Calculated properties

Sc<sub>3</sub>CSF (P2<sub>1</sub>/m); hybrid DFT (HSE06); calculated bandgap energy: 0.00 eV
Cs<sub>2</sub>TlCd<sub>2</sub>F<sub>7</sub> (I4/mmm); DFT (r2SCAN); E(VB) − E(VB−1): 0.00 eV